Calculated properties

SiC7 (P-43m); WC; volume: 6.9 Å³/atom
ordered Hf0.5Zr0.5S1.5Se0.5 (Pm), two-dimensional (2D) nanosheet, number of layers: 2; PBE0@PBE; ionization energy: 6.83 eV